Q: What does DFT (r2SCAN) give for an ultrathin sheet of Bi2In2Sb2Te9?
A: The ionization energy is 5.2 eV.

Q: What does DFT (r2SCAN) give for Mg substituting for Al (site 3 of 3) in Ga5Al3N6P2 (Cm) (1 in 6)?
A: The lattice constant a is 12.57 Å, the lattice constant b is 3.279 Å, the lattice constant c is 11.66 Å, the mean distance from the doped site to its 3 nearest neighbours is 2.081 Å and the change in volume per atom is 0.566 %.

Q: What does hybrid DFT (HSE06) give for the (100) CaAg2Ga2 surface (P4/nmm) (6.4 Å slab)?
A: The theoretical band gap is 0.0 eV.

Task: estimate the PET-OMat-S (machine-learned potential) result for a neutral Mg vacancy in MgPb2S2Se (I4/mmm) (30-atom cell, from the pure elements).
Answer: defect formation energy 3.2 eV

Q: What does DFT (r2SCAN) give for the (11-20) surface of PdNiAuIn2 (P3m1) (6.6 Å film)?
A: The surface energy is 1.0 J/m2.

Task: estimate the DFT (r2SCAN) result for Pt2AuCu (R-3m).
Answer: lattice constant a 2.774 Å, lattice constant c 27.01 Å, density 18.01 g/cm³, mean distance to the nearest neighbour 2.655 Å and shortest distance between two atoms 2.615 Å

Q: What does DFT (PBEsol) give for the (110) ZnInSn surface (F-43m) (4.6 Å slab) (remark: doubtful)?
A: The density of states within about 0.2 eV of the Fermi level is 0.542 states/eV per atom.

Task: estimate the DFT (r2SCAN) result for P substituting for S (site 3 of 3) in Y3MnAlS7 (P63) (1 in 14) (remark: not the ground state).
Answer: net spin moment of the cell 9 μB and largest spin moment on one atom 4.159 μB

Q: What does hybrid DFT (HSE06) give for a neutral Vac(Mo) center in MoPt6Pd (P4/mmm) (32 atoms per supercell, pure elements as reference) (remark: doubtful: it includes the strain energy of another functional's geometry)?
A: The defect formation energy is 1.8 eV.

Q: What does DFT (r2SCAN) give for VAu (P2_1/m)?
A: The volume is 16 Å³/atom.

Q: What does DFT (PBEsol) give for the (100) Ba2Au surface (I4/mcm) (3.9 Å slab)?
A: The surface energy is 0.5 J/m2.

Q: What does DFT (r2SCAN) give for SrPtIn4 (Cmcm)?
A: The volume is 25 Å³/atom.

Q: What does DFT (r2SCAN) give for the (11-20) GdCd2 surface (P6/mmm) (7.4 Å slab)?
A: The density of states within about 0.2 eV of the Fermi level is 0.804 states/eV per atom, the spin polarisation near the Fermi level is 17.07 % and the largest spin moment on one atom is 7.699 μB.

Task: estimate the PET-OMAD-S (machine-learned potential) result for ordered Cd0.6Zn0.4Te (Cm).
Answer: bulk modulus 43 GPa

Q: What does DFT (r2SCAN) give for an As(Te) center (next to 2 Re and 1 Sn) in Re3SnS4Te4 (R3m) (1 out of 16)?
A: The lattice constant a is 7.062 Å, the lattice constant c is 20.67 Å, the mean distance from the doped site to its 3 nearest neighbours is 2.612 Å and the change in volume per atom is -0.888 %.

Task: estimate the MS0 result for Sc4BiTeSe2 (I-4m2) (remark: doubtful: it includes the strain energy of another functional's geometry).
Answer: energy of mixing from Sc4BiTe3 and Sc4BiSe3 in the I4/mmm structure 11.76 meV/atom